First-principles data

Crystal; Space group; Theory; Remark; Bulk modulus B [GPa]
NiAuTe; F-43m; DFT-PBEsol; -; 120
HfIrGe₂; P4/nmm, #129; DFT-HSE06; -; 148
Al₂Ir; Pmmm, #47; DFT-PBEsol; -; 179
TaNiCo₄; F-43m, #216; DFT-r2SCAN; doubtful; 213
LaIr₃Rh₂; P6/mmm, #191; DFT-PBEsol; -; 229
Ga₃BNSb₃; Cm, #8; DFT-PBEsol; -; 56
Ta₅Rh₂; I4/mmm, #139; DFT-PBEsol; -; 220
YZrGe; P4/nmm; DFT-HSE06; -; 88
In5AsSb4; I-4m2; DFT-PBEsol; -; 45
Ag₂AsGaO₄; P-3m1, #164; DFT-HSE06; -; 134
TiAg₄Al; Cmmm, #65; DFT-PBEsol; -; 130
Ba₂GaSbO₆; Fm-3m, #225; DFT-PBEsol; -; 154
TiRhAg; C2/c, #15; DFT-PBEsol; -; 179
Mn2FeIn; F-43m; DFT-PBEsol; not the ground state; 159
ordered MoS₁.₅Te₀.₅; Pm, #6; HSE06+D3(BJ); -; 69
SrAu₄P₂; R-3m, #166; PET-MAD-S 1.6 (machine-learned potential); -; 75
Ca₂AlF₈; C2/m, #12; SevenNet-0 (machine-learned potential); -; 64
In₃Ga₃Sb₂As₂P₂; Cm, #8; DFT-PBEsol; -; 58
ZrTiGe; P-62m, #189; MACE-MPA-0 (machine-learned potential); -; 141
Al₅P₃BiSb; R3m, #160; SevenNet-0 (machine-learned potential); -; 62
CdPbTe₂; R-3m, #166; DFT (LDA); -; 55
LaYTl2Te3S; Pm; PET-MAD-S 1.6 (machine-learned potential); -; 27
Al₄N₃P; Pm, #6; HISS; -; 170
HfVW₂; Cmmm, #65; MACE-MPA-0 (machine-learned potential); -; 232
BaCdSe2O6; R-3; SevenNet-0+D3(BJ) (machine-learned potential); -; 57
SrLaFe; Cmcm, #63; DFT-PBEsol; -; 21
Li₂CdCl₂Br₂; Cmmm, #65; DFT-HSE06; -; 23
Ca2MgSe3; Cc; DFT-PBEsol; -; 37
Ti₄Pt₄Ge₃Si; Pmm2, #25; PET-OMat-S (machine-learned potential); -; 156
AlVO4; F-43m; DFT-PBEsol; -; 100
BeZn₃Hg₂S₅Se; Cm, #8; DFT-PBEsol; -; 69
ordered Ba₀.₅Sr₀.₅Au₂; P6/mmm, #191; DFT-PBEsol; -; 56